Formula & Space group & Theory & Result \\
\hline
AlLa$_{2}$MoO$_{6}$ & P2$_{1}$/c & DFT-r2SCAN & largest atomic moment 1.56 μB; magnetisation 0.00 T; lead of parallel spins over the best other order -11 meV per magnetic atom \\
Ag$_{2}$Cs$_{2}$F$_{9}$ & I4/m & DFT-r2SCAN & volume 21.6 Å³ per atom \\